Simulation summary

formula  space group  case  method  remark  result
trigonal HfSSe  #156  As<sub>Se</sub> center (site 4 of 5), 20% As doping  PBE+D3(BJ)  -  lattice parameter along the a axis 3.622 Å; cell parameter along the c axis 29.63 Å; ⟨d<sub>NN</sub>⟩ (dopant site, 3-fold coordination) 2.787 Å; volume change per atom -1.802 %
rhombohedral TiCrC<sub>2</sub> (titanium chromium carbide)  #166  (11-20) face, film thickness 7.3 Å  DFT-PBEsol  doubtful  vacuum work function 4.42 eV
indium phosphide (InP)  -  film with its surfaces parallel to the (110) planes, around 8 Å in thickness  r²SCAN+D3(BJ)  -  valence band maximum below the vacuum level 5.45 eV
tetragonal intermetallic CoRuAl<sub>2</sub>  #123  (1 1 0) face, film thickness 10.3 Å  PW91  -  vacuum work function 4.65 eV
triclinic Hf<sub>2</sub>S<sub>4</sub>Se<sub>3</sub>TeZr<sub>2</sub>  #1  -  DFT-PBE  doubtful: it includes the strain energy of another functional's geometry  E<sub>form</sub> -1.07 eV/atom
tetragonal MgZnO<sub>2</sub> (magnesium zinc oxide)  #123  Al<sub>Mg</sub> center, substitution level 1/8  PET-OMat-S (machine-learned potential)  -  substitution energy E<sub>sub</sub> 1.22 eV
orthorhombic WTiO<sub>4</sub> (tungsten titanium oxide)  #44  (1 0 0) face, film thickness 8.0 Å  DFT-PBE  -  vacuum work function 3.89 eV
O3-sodium cobalt oxide  -  (11-20) face, film thickness 5.8 Å  DFT-PBE  doubtful: the gap is so narrow that the bands may be crossed or inverted  calculated VBM–CBM gap 0.05 eV